With LDA, we obtain for a 2D form of SnGeCr4Si2Se12 (remark: doubtful) an IP of 5.80 eV.
Calculations on the (110) surface plane of zincblende cadmium selenide (10.8 Å film) with PBE0@PBE yield an IP of 6.60 eV. Experimentally, CdSe (wurtzite, P63mc) has an ionisation energy of 6.62 eV ((110) face, photothreshold).
With PBE+D3(BJ), we obtain for a 2D form of gamma-indium monoselenide (R3m) (2 layers) an IP of 5.63 eV.
With PBEsol, we obtain for the (001) surface of TiGe2O6 (C2) (17.3 Å film) an IP of 8.22 eV.
Calculations on a 2D form of Ge2PBr (Pmn2_1) (1 layer) with PBE yield an IP of 5.37 eV.
With PBEsol, we obtain for the (010) surface plane of Au2LiKS2 (Amm2) (8.8 Å film) (remark: doubtful: the cells may differ in a second way, such as a distortion that only some of them made, so their differences needn't come from the stated change) an IP of 4.60 eV.
With WC, we obtain for the (11-20) surface plane of B2NP (R3m) (8.7 Å film) an IP of 4.87 eV.
Calculations on the (11-20) surface plane of InKS2 (R-3m) (3.9 Å film) with r²SCAN yield an IP of 5.55 eV.
With PBE, we obtain for a (110)-oriented slab of GaBi (gallium bismuthide) (about 13 Å thick, with Sb for the outermost Bi) an IP of 4.11 eV.
Calculations on a sheet of BiSb3Te6 (Pm) (2 layers) with LDA yield an IP of 5.01 eV.
Calculations on a sheet of CdI2-type MgBr2 (P-3m1) (1 layer) with PBE+D2 yield an IP of 7.33 eV.
Calculations on the (11-20) surface plane of Mg3HgS2Se2 (P3m1) (8.3 Å film) with PBEsol yield an IP of 6.05 eV.
With PBEsol+D3(BJ), we obtain for the (11-20) surface plane of AlIn2NP2 (P3m1) (7.7 Å film) an IP of 5.25 eV.
With PBE, we obtain for the (11-20) surface plane of Zn2HgCdS4 (P3m1) (9.8 Å film) an IP of 5.79 eV.
With HSE06, we obtain for the (11-20) surface plane of YAlO3 (yttrium orthoaluminate) (R-3c) (10.5 Å film) an IP of 7.65 eV.
Calculations on a (001) film of MgS (about 10 Å thick) with HSE06@PBE yield an IP of 6.27 eV.